compound & space group & case & theory & result \\
\hline
BaPtAs(001) & P2₁3 & 6.7 Å film & GGA-PBEsol & density of states within about 0.2 eV of the Fermi energy 0.328 states/eV per atom \\
TiTa₇Al₂C₆ & P3m1 & - & r2SCAN meta-GGA & a-axis lattice constant 3.121 angstrom; c lattice constant 24.13 angstrom \\
HfSnO4 & Cmmm & (100) surface, 10.3 Å film & HSE06@PBE & theoretical energy gap 2.66 eV \\
TiTaAl₂ & Pmmm & neutral Ta monovacancy (VTa), 32-atom cell, from the pure elements & PET-OMat-S (machine-learned potential) & ΔEf 1.57 eV \\